Simulation summary

compound	symmetry	system	method	remark	result
HfZrZn4	F-43m	aluminum dopant on a zinc site, 1 of 16 replaced	PET-MAD-S 1.6 (machine-learned potential)	-	substitutional energy -0.54 eV
ScO	R-3m	(11-20) surface, 6.6 Å film	HISS	doubtful: it includes the strain energy of another functional's geometry	γ_surf 1.13 J/m²
Mg2ZnCd2O5	Cm	-	SevenNet-0 (machine-learned potential)	-	K_0 107 GPa
LiScC2O6	R-3	neutral oxygen monovacancy, 30-atom simulation cell, with respect to the elemental phases	MACE-MPA-0 (machine-learned potential)	-	energy of formation 5.10 eV
In2Au2Sn(0001) surface	P-3m1	d_slab = 12.8 Å	DFT (r2SCAN)	-	mean distance to the closest neighbouring atom 2.833 angstrom; film thickness measured between the outermost atomic centers 11.18 angstrom; minimum interatomic distance 2.799 angstrom
CaNi2Ga	P63/mmc	neutral nickel monovacancy, 32-atom simulation cell, with respect to the elemental phases	SevenNet-0 (machine-learned potential)	-	energy of formation 0.66 eV
IrNi3CuAl5(110) surface	P4mm	d_slab = 8.2 Å	DFT (r2SCAN)	-	work function Φ 4.87 eV
Cd2HgTe3	Cc	-	hybrid DFT (HSE06)	-	minimum interatomic distance 2.840 angstrom
MgGe2O5	C2/c	Al substituting for Ge (4-fold site), 1 in 8	PBEsol+D3(BJ)	doubtful	total spin moment per cell 0.339 μB; maximum local spin moment 0.104 μB
Sr2CaIn4O9	R32	-	N12	-	cell volume per atom 14.2 Å³ per atom
YbHg2	-	film with its surfaces parallel to the (11-20) planes, thickness of about 10 Å, with substitution of the outermost Hg by Mg	DFT-PBEsol	-	work function Φ 3.74 eV
V2MoPd(110) surface	P4/mmm	d_slab = 10.8 Å	HSE12s+SOC	-	calculated bandgap 0.00 eV